Calculated properties

According to r2SCAN+rVV10, I4/m Ti$_{5}$Se$_{4}$(100) grown on Fm$\bar{3}$m Co$_{2}$MnSi(110) has a work of interfacial separation of 1.48 J/m², a shortest interfacial contact distance of 2.19 angstrom and a work function difference (film minus the substrate) of -1.37 eV. According to r2SCAN+rVV10, a film of Cu2ZnGeS4(001) [I-42m] on Zn3Mo2O9(001) [P21/m] has a work of interfacial separation of 0.489 J/m², a shortest interfacial contact distance of 2.07 angstrom and a dipole potential step across the interface of 0.737 eV. According to r2SCAN+rVV10, I4/m Ti$_{4}$O$_{5}$(100) grown on P4mm PbTiO$_{3}$(100) (remark: this method failed a lab check: work of separation) has a work of interfacial separation of 2.36 J/m². At the r2SCAN+rVV10 level, Pm-3m RbCaF3(100) on P42/mnm GeO2(100) shows a work of interfacial separation of 0.682 J/m², a shortest interfacial contact distance of 1.90 angstrom and a dipole potential step across the interface of -2.14 eV. At the r2SCAN+rVV10 level, P6$_{3}$/mmc BN(0001) grown on C2/m In$_{2}$Ge$_{2}$O$_{7}$(010) shows a work of interfacial separation of 0.471 J/m², a shortest interfacial contact distance of 2.66 angstrom and a dipole potential step across the interface of -0.798 eV. At the r2SCAN+rVV10 level, Pm-3m PdCu3(100) on Pnma SrH2(100) (remark: this method failed a lab check: work of separation) shows a work of interfacial separation of 1.89 J/m². At the r2SCAN+rVV10 level, P$\bar{3}$m1 Pr$_{2}$O$_{2}$Se(0001) grown on R$\bar{3}$m Sb$_{2}$Te$_{2}$Se(0001) shows a work of interfacial separation of 0.455 J/m², a shortest interfacial contact distance of 3.48 angstrom and a dipole potential step across the interface of -0.132 eV. At the r2SCAN+rVV10 level, P$\bar{3}$m1 La$_{2}$O$_{2}$Se(01$\bar{1}$1) grown on Amm2 BaTiO$_{3}$(100) shows a work of interfacial separation of 1.53 J/m², a shortest interfacial contact distance of 1.95 angstrom and a dipole potential step across the interface of -0.793 eV.